Simulation summary

r2SCAN predicts that a Ga atom (with a share of the trapped electrons; neighbours O at 1.84, 1.93 and 2.01 Å; nearest metal Zn at 2.39 Å; 1.67 Å from the defect) at an O vacancy with one H 3.5 Å away (charge -1; as H on metal; the missing O was bonded to 1 Ga and 3 Zn; the metals nearest to the vacant site are Zn at 1.5 Å, Ga at 1.7 Å, Zn at 2.0 Å, In at 3.3 Å and Ga at 3.5 Å) in amorphous multicomponent oxide with In, Ga and Zn cations in a mole ratio of 3:2:1 (remark: a learned potential made the glass; metals trap two of the electrons, and in HSE06 such forms are almost never as stable as charge +1) has a change in atomic-sphere s occupancy Δn$_{s}$ (same atom, with the defect minus without) of 0.13. DD-r2SCAN predicts that the N–S complex (NO–SO) in alpha-quartz SiO$_{2}$ (most stable configuration of each charge state) (remark: the supercell may bias an open shell's anisotropy; not checked against measurements) has a slope of the defect formation energy versus biaxial strain in the (001) plane (tensile positive) for charge state 0 of -106 meV/%, a strain derivative of the defect formation energy for uniaxial stress along [100] (tensile strain positive), charge state 0, minimum over defect orientations of -63 meV/% and a dE_f/dε for uniaxial stress ∥ [100] (ε > 0 in tension, q = 0, max. over orientations) of -36 meV/%. PBEsol on HSE06 geometries predicts that the Mg–vacancy complex (MgTi–VO) in rutile TiO$_{2}$ (P4$_{2}$/mnm) (charge -1, spin 1/2, about C1 symmetry, nucleus: Ti with 6 O at 1.91 to 2.03 Å, 3.53 Å from the atom with the most spin, mean of 2 alike) (remark: hardly checked against measurements for such a metal; the orbital term is left out, and may be large) has an axial component of the ⁴⁷Ti hyperfine tensor, (A∥ − a$_{iso}$)/2 of -0.32 MHz. RPBE//r2SCAN+rVV10 gives the reaction N-AlMe2* + H → N-AlMe(CH2)* + H2 (hydrogen abstraction by a radical; following N-H* + AlMe3 → N-AlMe2* + CH4; the grafted Al is bonded to one N and one NH2 of the surface) on AlN(10-10) surface with one NH$_{2}$ bonded to each topmost Al atom and one H to each topmost N atom (in-plane supercell area of 0.93 nm²) (remark: not checked against measurements) an energy of adsorption of the unreacted species (exothermic taken as negative) of -0.01 eV. LDA on r2SCAN+rVV10 geometries predicts that a free-standing (101) slab of tetragonal (P42/nmc) ZrO$_{2}$ with 6 cation layers (hkl for a 3.6 × 3.6 × 5.2 Å cell, bare, 1 × (Zr → Be) and 1 V_O per 45 Å² cell, dopants mid-slab) (remark: not checked against measurements; the doped film is only metastable) has a dopant solution energy per Be atom, wurtzite BeO consumed and monoclinic ZrO$_{2}$ released of 2.790 eV per Be and an absolute change in vacuum-level offset upon doping of 0.27 eV. rev-vdW-DF2 predicts that the band of the bend of OH bonded to Si (5 modes per cell) at the reacting site before the step O-H* + MoO2Cl2 → O-MoO2Cl* + HCl on Si(111) with each topmost Si atom capped by a single OH group (in-plane cell area of 1.2 nm²) (remark: an idealized termination) has an intensity-weighted average harmonic wavenumber of 914 cm⁻¹. rev-vdW-DF2 predicts that solid Tm(C2H12B2N)3(thf) (C2H12B2N has SMILES [BH3-][N+]([BH3-])(C)C) (P21/c molecular crystal with 4 formula units in the primitive unit cell) (remark: this method missed its lab check on differences between like compounds; this functional's sublimation energies depend on the pseudopotentials) has an enthalpy of sublimation at 298 K of 156.0 kJ mol⁻¹. r2SCAN with a full core hole gives an O atom (neighbours Zn at 1.98 Å (which has 4 O), Zn at 1.98 Å (4 O), In at 2.18 Å (6 O), In at 2.18 Å (6 O)) in a-InZnO (In:Zn = 1:5) (defect-free, melt-quenched sample 3, broadened by 1 eV, energy scale aligned to the experimental peak of ZnO) (remark: such values missed their lab check; a learned potential made the glass) an O K-edge XANES onset energy at σ = 0.25 Mb of 532.02 eV, an intensity-weighted mean energy of the O K-edge absorption (528–548 eV) of 538.57 eV, an O K-edge XANES peak energy (peak 1 of 3) of 533.7 eV, an energy of the 2nd of 3 peaks in the O K-edge XANES of 537.3 eV and an oxygen K-edge NEXAFS peak position (3rd peak out of 3) of 539.7 eV. r2SCAN on r2SCAN+rVV10 geometries gives a Ta atom (bonded to 5 Cl, and to Ge of the surface) of intact adsorbed TaCl5 on buckled-dimer Si$_{0.5}$Ge$_{0.5}$(100)p(2×2) surface without adsorbates (surface concentration Γ = 0.82 nm⁻²) (remark: one random arrangement of the alloy; partly dissociated, with a bond stretched by over 18%) a net Bader charge of the tantalum atom in the ground state of 2.25 e. transition-state theory on RPBE//r2SCAN+rVV10 gives the ligand transfer F* + B(CH3)3 → CH3* + BF(CH3)2, which hands CH3 to the added Al atom (originally bonded to 5 F) on α-AlF$_{3}$(01-12) with one extra AlF$_{3}$ formula unit (surface area of 1.92 nm² per cell) (remark: r2SCAN+rVV10 missed its lab check on barriers; a higher saddle may lie on the way; the saddle covers only a later part of the step) a base-10 logarithm of the forward rate per unoccupied site in s⁻¹, from the gas at 1 Torr, 150 °C of -11.2, a base-10 logarithm of the forward rate per unoccupied site in s⁻¹, from the gas at 1 Torr, 250 °C of -8.8 and a base-10 logarithm of the forward rate per unoccupied site in s⁻¹, from the gas at 1 Torr, 350 °C of -7.2. r2SCAN-D4/SMD//B3LYP-D4 with no outer waters and a literature proton hydration energy gives the acid dissociation [Au(C$_{2}$H$_{7}$NO)(H$_{2}$O)]⁺ ⇌ [Au(C$_{2}$H$_{7}$NO)(OH)] + H⁺ in water (ligand, in any protonation state: ethanolamine) (remark: the same calculation in ωB97M-V/SMD missed its lab check; the method's mean absolute error on like measurements is 4.0 log units) a pK_a at 25 °C of 3.4. HSE06 on r2SCAN geometries gives an O atom (bonded to 3 Ga; 3.22 Å from the defect) at an O vacancy holding one H (charge -1; as H on metal; the missing O was bonded to 2 Ga and 1 Zn; nearest metals Ga at 1.4 Å, Ga at 1.8 Å, Zn at 2.8 Å, Ga at 3.2 Å and Ga at 3.3 Å) in a-GaZnO (Ga:Zn = 5:1) (remark: such values missed their lab check; a learned potential made the glass; metals trap two of the electrons) a ¹⁷O NMR quadrupolar coupling parameter C_Q of -3.54 MHz.